Calculated properties

Crystal, Case, Theory, Remark, Negative base-10 logarithm of the acid dissociation constant at 25 °C
deprotonation of [Si(H3SiO4)2(OH)2] to [Si(H2SiO4)(H3SiO4)(OH)2]⁻ and H⁺ in aqueous solution, "ligand, in any protonation state: silicate", PBE0-D3(BJ)/SMD//B3LYP-D4 with 12 explicit outer waters, the same calculation in ωB97M-V/SMD missed its lab check; the method's mean absolute error on like measurements is 2.2 log units, 3.0
aqueous deprotonation reaction [VO(C2H5NO2)(OH)2(H2O)2]⁺ → [VO2(C2H4NO2)(H2O)] + H⁺ + 2 H2O, "ligand, in any protonation state: glycinate", PBE0-D3(BJ)/SMD//B3LYP-D4 with no outer waters and a literature proton hydration energy, the same calculation in ωB97M-V/SMD missed its lab check; the method's mean absolute error on like measurements is 4.1 log units, -4.5
deprotonation of [WO(C2O4)(OH)2(H2O)] to [WO2(C2O4)(OH)(H2O)]⁻ and H⁺ in aqueous solution, "ligand, in any protonation state: oxalate", ωB97M-V/C-PCM//B3LYP-D4 with no outer waters and a literature proton hydration energy, the same calculation in ωB97M-V/SMD missed its lab check, -8.0
acid dissociation C2H7O7P2⁻ ⇌ C2H6O7P2²⁻ + H⁺ in aqueous solution, "ligand, in any protonation state: 1-hydroxyethane-1,1-diphosphonate", LC-ωPBE-D3(BJ)/SMD//B3LYP-D4 with no outer waters and a literature proton hydration energy, the same calculation in ωB97M-V/SMD missed its lab check; the method's mean absolute error on like measurements is 3.8 log units, 7.7